At the r2SCAN level, KTlCu2BrCl3 (space group P1, No. 1) shows an electron effective mass of 5.40 m_e.
At the HSE06 level, MnCrAl (space group P4/nmm, No. 129) shows a cell volume per atom of 11.7 A^3/atom.
According to MACE-MPA-0 (machine-learned potential), TaNbNi (space group Cmmm) has a bulk modulus K of 193 GPa.
At the PET-OMAD-S (machine-learned potential) level, SrCaMgPSb (space group Cmc21) shows a cell volume per atom of 27.8 A^3/atom.
According to HSE06, Ta4CoSi (space group I422) (-0.8% uniaxial strain along [110]) has a wavenumber of the lowest-lying optical phonon at the Brillouin zone centre (negative if imaginary) of 83.20 cm⁻¹.
According to r2SCAN, MgBeGe2As4 (space group I-4) has a ρ_calc of 4.475 g/cm³, a mean nearest-neighbour distance of 2.368 Å, a cell parameter a of 5.635 Å, a c of 11.18 Å and an average Ge-site bond length (4 nearest neighbors) of 2.448 Å.
At the PBEsol level, HfZr3Ge4Sb4 (space group I4mm) shows a longitudinal sound speed in the polycrystalline material of 5.103 km s⁻¹, a vt (polycrystal) of 3.104 km s⁻¹ and a Debye temperature derived from elastic moduli of 373.2 K.
At the EAM (force field) level, FeNiPd7 (space group Fmm2, No. 42) shows a vt (polycrystal) of 2.177 km s⁻¹ and a Debye temperature derived from elastic moduli of 302.6 K.
At the vdW-DF level, zinc-blende CoN (at 6 GPa) shows a near-Fermi-level density of states (DOS, window half-width ≈ 0.2 eV) of 0.761 states/eV per atom and a mean carrier speed at the Fermi energy of 4.819 10⁵ m/s.
According to PBEsol, HfNb3C2N2 (space group P3m1) has a wavenumber of the lowest-lying optical phonon at the Brillouin zone centre (negative if imaginary) of 73.40 cm⁻¹, a ρph(300 K) in the ab plane of 40.58 μΩ·cm, a 300 K lattice-scattering resistivity along c of 53.08 μΩ·cm, a dimensionless electron–phonon coupling λel-ph of 0.517 and a 300 K electron mean free path of 3.665 nm.
At the TASK level, Mg2Pb2SnS5 (space group R3m) shows a calculated E_gap of 1.01 eV.
At the HSE06 level, BaSiP2O8 (space group C2/m, No. 12) (at 1.5 GPa) shows a calculated direct gap Eg,dir of 7.566 eV.
According to HSE06, Y3ZnNiCuAl3 (space group P-6, No. 174) has a near-Fermi-level density of states (DOS, window half-width ≈ 0.2 eV) of 0.528 states/eV per atom.
At the MACE-MPA-0 (machine-learned potential) level, ScTaO4 (space group Cmmm) (remark: without LO-TO splitting) shows a maximum zone-center phonon frequency (no LO-TO splitting) of 774 cm⁻¹.
At the r2SCAN level, MgZrIrCu (space group F-43m, No. 216) shows an E_f of -0.50 eV per atom.
According to HSE06, Hf6Mo2WPd3 (space group Cmmm) has a cell volume per atom of 18.2 A^3/atom.
At the r2SCAN level, ScRhZn4 (space group F-43m, No. 216) (+2.4% uniaxial strain along [001], other dimensions held) shows an elastic strain energy of 6.136 meV atom⁻¹ and a uniaxial stress (tension positive) of 5.545 GPa.
At the PBEsol level, Mg3HfTi2N6 (space group C2/m, No. 12) (remark: doubtful) shows an ε(0) of 403.4.
According to GFN1-xTB (tight binding), GaAl3As2PSb (space group Pm, No. 6) (-1% biaxial strain in the (001) plane) has an elastic strain energy of 1.865 meV atom⁻¹ and an average in-plane stress (σxx + σyy)/2 (tensile > 0) of -1.316 GPa.
According to LDA, In2CdF4 (space group I4/mmm, No. 139) has a calculated E_gap of 0.97 eV.
At the PBEsol level, PdCu2 (space group C2/m) (-1.2% uniaxial strain along [100]) shows a near-Fermi-level density of states (DOS, window half-width ≈ 0.2 eV) of 0.335 states/eV per atom, an elastic strain energy of 0.465 meV atom⁻¹ and a uniaxial stress (tension positive) of -0.976 GPa.
At the mBJ level, Na2O (space group Pnma, No. 62) shows a calculated E_gap of 5.33 eV.
According to PET-OMat-S+D3(BJ) (machine-learned potential), Sc3GaN4 (space group I4/mmm, No. 139) has a cell volume per atom of 10.9 A^3/atom.
According to PBEsol, LaZnSi3 (space group I-4m2) has a calculated E_gap of 0.00 eV.